Simulation summary

At the PBEsol level, Mg2GeSiN4 (space group I-4) (remark: doubtful) shows a hole conductivity effective mass (directional harmonic mean) of 1.379 m_e.

According to r2SCAN, NaLiSc2S4 (space group P3m1) (3 + 3 superlattice) has a hole conductivity effective mass (directional harmonic mean) of 0.546 m_e and a median energy of optical excitations of 5.514 eV.

At the MVS level, rock-salt SrO shows a hole conductivity effective mass (directional harmonic mean) of 0.918 m_e.

At the r2SCAN level, YLuNb2O8 (space group C2) (1 + 1 superlattice) shows a hole conductivity effective mass (directional harmonic mean) of 1.813 m_e.

According to PBEsol+D3(BJ), CsBiTe2 (space group R3m) (remark: doubtful) has a hole conductivity effective mass (directional harmonic mean) of 1.615 m_e.

According to SOGGA, Ca2CdZnSe2S2 (space group Pmm2) (1 + 1 superlattice) has a hole conductivity effective mass (directional harmonic mean) of 1.712 m_e.

According to r2SCAN, Ca2CdZnSe4 (space group Pmm2) has a hole conductivity effective mass (directional harmonic mean) of 1.507 m_e.

At the mBJ level, AgCuGa2Se2Te2 (space group C2) shows a hole conductivity effective mass (directional harmonic mean) of 0.353 m_e.

At the HSE06 level, Cd2HgSe2Te (space group Imm2) shows a hole conductivity effective mass (directional harmonic mean) of 0.163 m_e.

According to TASK, Ga2AlInPAs3 (space group Pm) (1 + 1 superlattice) (remark: doubtful) has a hole conductivity effective mass (directional harmonic mean) of 0.233 m_e.

At the mBJ level, CsBaSb (space group P4/nmm) (remark: doubtful) shows a hole conductivity effective mass (directional harmonic mean) of 1.257 m_e.

According to rev-vdW-DF2, PNCl2 (space group Cmc21) has a hole conductivity effective mass (directional harmonic mean) of 2.545 m_e.